With r2SCAN+U, we obtain for Mn$_{2}$O$_{9}$Ta$_{2}$ in P1 a heat of formation of -2.54 eV/atom.
Calculations on AsCaHNi in P4/nmm with PBEsol+DMFT at 600 K with a fixed double counting yield a DMFT magnetic-ion character of the band-edge states (lesser of the two edge values, 0 if there is no gap or a broad band defines it) of 0.0 %.
With r2SCAN, we obtain for HgPdSe$_{2}$ in C2/m an electronic contribution to the dielectric constant of 13.09.
Calculations on LiBeP in Pnma with HSE06 yield a heat of formation of -0.65 eV/atom.
With r2SCAN+U, we obtain for Rh2O3(II)-type iron sesquioxide a ρ of 5.38 g/cc and a ΔE vs. competing phases of 58 meV/atom. Experiment gives Fe2O3 (rhombohedral, R-3c) a density of 5.2749 g/cm³ (300 K).
With r2SCAN, we obtain for Os$_{8}$V in I4/mmm a volume of 14.0 A^3/atom.
Calculations on RbInSe2 in I4/mcm with HSE06 yield a theoretical energy gap of 2.72 eV.
With r2SCAN, we obtain for Be$_{2}$FO$_{4}$P in P1 a ρ of 2.86 g/cc and an atomization energy per atom of 5.68 eV/atom.